When a (0 0 1)-oriented monoclinic Tm2Mo2C3 surface in C2/m, no. 12 is calculated with RPA, on RPBE's structures, the CO adsorption energy E_ads calculated within the random-phase approximation (RPA) is -2.50 eV.

We ran RPA, on RPBE's structures on a (0 0 1)-oriented tetragonal ZrTaN surface in P4/nmm, no. 129 (sites: 2) and found that its CO adsorption energy E_ads calculated within the random-phase approximation (RPA) is -0.50 eV.

When the (001) surface of Ni6InTe2 in I4mm is calculated with RPA, on RPBE's structures, the CO adsorption energy E_ads calculated within the random-phase approximation (RPA) is -0.99 eV.

When the (110) surface of Mg3Rh4Sn in Im-3m (sites: 2) is calculated with RPA, on RPBE's structures, the CO adsorption energy E_ads calculated within the random-phase approximation (RPA) is -1.81 eV.

When the (010) surface of Ag2MgSiSeS3 in Cm (sites: 1) is calculated with the study of adsorption in the RPA (on RPBE's orbitals and r2SCAN's structures), the CO adsorption energy E_ads calculated within the random-phase approximation (RPA) is -0.50 eV.

We ran RPA, on RPBE's structures on a (1 0 1)-oriented tetragonal Ir3Ge surface in I4/mcm, no. 140 and found that its CO adsorption energy E_ads calculated within the random-phase approximation (RPA) is -1.90 eV.

We ran RPA, on RPBE's structures on a (1 1 1)-oriented orthorhombic SmIr2B2 surface in Fddd, no. 70 and found that its CO adsorption energy E_ads calculated within the random-phase approximation (RPA) is -1.68 eV.

We ran RPA, on RPBE's structures on a (11-21)-oriented beta-divanadium nitride surface and found that its CO adsorption energy E_ads calculated within the random-phase approximation (RPA) is -2.92 eV.

When the (100) surface of Ta2NbRu3 in Pmma is calculated with RPA, on RPBE's structures, the CO adsorption energy E_ads calculated within the random-phase approximation (RPA) is -1.83 eV.

When a (0001)-oriented hexagonal Zr4AlSnC2 surface in P-6m2, no. 187 is calculated with RPA, on RPBE's structures, the CO adsorption energy E_ads calculated within the random-phase approximation (RPA) is -2.54 eV.

We ran RPA, on RPBE's structures on a (1 0 0)-oriented monoclinic La3Mg3Ru2 surface in C2/m, no. 12 and found that its CO adsorption energy E_ads calculated within the random-phase approximation (RPA) is -1.54 eV.

When a (1 1 2)-oriented orthorhombic TiW2Re surface in Immm, no. 71 is calculated with RPA, on RPBE's structures, the CO adsorption energy E_ads calculated within the random-phase approximation (RPA) is -2.03 eV.

When a (0001)-oriented Ta2AlC MAX phase surface in P6_3/mmc, no. 194 is calculated with RPA, on RPBE's structures, the CO adsorption energy E_ads calculated within the random-phase approximation (RPA) is -2.18 eV.

We ran RPA, on RPBE's structures on a (1 1 1)-oriented alpha-Rh2As surface and found that its CO adsorption energy E_ads calculated within the random-phase approximation (RPA) is -0.81 eV.

We ran RPA, on RPBE's structures on a (0001)-oriented trigonal Ti4CO surface in P-3m1, no. 164 (sites: 2) and found that its CO adsorption energy E_ads calculated within the random-phase approximation (RPA) is -1.30 eV.

When a (0 0 1)-oriented tetragonal KMgAs surface in P4/nmm, no. 129 (sites: 1) is calculated with the study of adsorption in the RPA (on RPBE's orbitals and r2SCAN+rVV10's structures), the CO adsorption energy E_ads calculated within the random-phase approximation (RPA) is 0.02 eV, the H2O adsorption energy E_ads calculated within the random-phase approximation (RPA) is -0.63 eV and the E_ads(CO) − E_ads(H2O) (RPA) is 0.66 eV.